* MgTi2O4 [P41, tetragonal], gap: own, wavelength: 589, thickness: 30: r2SCAN+U with independent particles and r2SCAN+U's gap, where absorption reaches 1 per μm photon energy at α = 1 × 10⁴ cm⁻¹ 1.47 eV